Au<sub>4</sub>ZrMg<sub>3</sub> (P4/mmm)
functional: DFT (r2SCAN)
density of states at the Fermi level with spin-orbit coupling: 0.39 per eV per atom

Ba6Sb2PSe (P21/c)
functional: r²SCAN+rVV10
density of states at the Fermi level with spin-orbit coupling: 0.33 per eV per atom

Ir<sub>2</sub>TaTiCa (I-4m2)
functional: DFT (r2SCAN)
density of states at the Fermi level with spin-orbit coupling: 0.61 per eV per atom
cohesive energy E<sub>c</sub> including the spin-orbit interaction: 6.12 eV/atom

Fe<sub>7</sub>Ta<sub>4</sub>Si<sub>6</sub> (Im-3m)
functional: DFT (r2SCAN)
density of states at the Fermi level with spin-orbit coupling: 0.25 per eV per atom
cohesive energy E<sub>c</sub> including the spin-orbit interaction: 5.65 eV/atom

TaNbFe4 (F-43m)
functional: DFT (r2SCAN)
density of states at the Fermi level with spin-orbit coupling: 0.98 per eV per atom
cohesive energy E<sub>c</sub> including the spin-orbit interaction: 5.43 eV/atom

Bi<sub>2</sub>MnHf<sub>6</sub> (P-62m)
functional: DFT (r2SCAN)
density of states at the Fermi level with spin-orbit coupling: 0.41 per eV per atom

PtPd<sub>2</sub>RhGe<sub>2</sub> (Pmc2<sub>1</sub>)
functional: DFT (r2SCAN)
density of states at the Fermi level with spin-orbit coupling: 0.25 per eV per atom

GaRh<sub>4</sub>La<sub>2</sub>Sb<sub>3</sub> (P-4m2)
functional: DFT (r2SCAN)
density of states at the Fermi level with spin-orbit coupling: 0.59 per eV per atom

SnHf<sub>4</sub>C<sub>2</sub>Sb (P-6m2)
functional: DFT (r2SCAN)
density of states at the Fermi level with spin-orbit coupling: 0.45 per eV per atom

Y3Pt2Zn (P4/mmm)
functional: DFT (r2SCAN)
density of states at the Fermi level with spin-orbit coupling: 0.53 per eV per atom
cohesive energy E<sub>c</sub> including the spin-orbit interaction: 4.97 eV/atom

Ir<sub>2</sub>FeHf<sub>3</sub> (Cmmm)
functional: DFT (r2SCAN)
density of states at the Fermi level with spin-orbit coupling: 0.57 per eV per atom
cohesive energy E<sub>c</sub> including the spin-orbit interaction: 6.66 eV/atom

Ba2PtAu3Sb4 (P-4m2)
functional: r²SCAN+rVV10
density of states at the Fermi level with spin-orbit coupling: 0.39 per eV per atom

Bi<sub>2</sub>La<sub>4</sub>AsSe (P2/m)
functional: r²SCAN+rVV10
density of states at the Fermi level with spin-orbit coupling: 0.32 per eV per atom

Y2Ni3PtGe4 (P-4m2)
functional: DFT (r2SCAN)
density of states at the Fermi level with spin-orbit coupling: 0.42 per eV per atom

CoAgTe<sub>4</sub> (C2/m)
functional: r²SCAN+rVV10
density of states at the Fermi level with spin-orbit coupling: 0.32 per eV per atom

AuCu<sub>4</sub>Mn (Pmmm)
functional: DFT (r2SCAN)
density of states at the Fermi level with spin-orbit coupling: 0.33 per eV per atom